Calculated properties

formula  space group  case  theory  computed band gap [eV]
BeMgGe2P4  I-4, no. 82  -  DFT-HSE06  2.0
CaLi2Al  P63/mmc  -  DFT (LDA)  0.0
C6H2B2Cl2Se4  P-1  -  DD-r²SCANH  5.1
InGa3BAs5  R3m  -  rVV10  0.0
CsLiZrF6  P312, no. 149  under biaxial strain of +3% in the (0001) plane  GW (G₀W₀@r²SCAN)  10.8
TiFe4Ir  F-43m  spins parallel  DFT-PBEsol  0.0
Sn2Cd3S2Se3  R3m  -  DFT-PBEsol  0.0
YGeTaO6  P312, no. 149  under biaxial strain of -2% in the (0001) plane  DFT (LDA)  3.6
CrSnO2  P63/mmc, no. 194  90° magnetic spiral  AM05  0.0
VTaSiC3  P3m1, no. 156  -  DFT (LDA)  0.0
Hf2TiSiO8  P2/m, no. 10  at a pressure of 9 GPa  DFT-HSE06  3.9
EuI3  P63/m  -  DFT-r2SCAN  0.0